Within r2SCAN+rVV10, UO2Br2 [Cmce] is found to have a density of 5.22 g/cm³, an energy above competing phases of 119 meV/atom and a cohesive energy of 5.18 eV/atom.
Within r2SCAN+rVV10, BiScGeTe4 [R3m] is found to have a density of 6.48 g/cm³, an energy above competing phases of 45 meV/atom and a cohesive energy of 3.55 eV/atom.
Mo$_{3}$TaBa$_{2}$P$_{4}$ [No. 132] was studied in GGA-PBE, where its density equals 6.77 g/cm³, its energy above competing phases equals 53 meV/atom, its cohesive energy equals 5.20 eV/atom and its states at Fermi level equals 0.54 per eV per atom.
Within r2SCAN+rVV10, Al$_{4}$TlAs$_{3}$S$_{2}$ [No. 115] is found to have a density of 4.35 g/cm³ and a cohesive energy of 3.99 eV/atom.